gaseous Si(NMe2), name: (dimethylamido)silicon
functional: binary-encounter-Bethe (BEB) theory on Hartree-Fock orbitals with an ωB97M-V threshold
remark: not checked against measurements
total electron-impact ionization cross section at 50 eV: 11.3 Å²
total electron-impact ionization cross section at 70 eV: 11.6 Å²
total electron-impact ionization cross section at 100 eV: 11.0 Å²
total electron-impact ionization cross section at 200 eV: 8.42 Å²
total electron-impact ionization cross section at 500 eV: 4.82 Å²
total electron-impact ionization cross section at 1000 eV: 2.89 Å²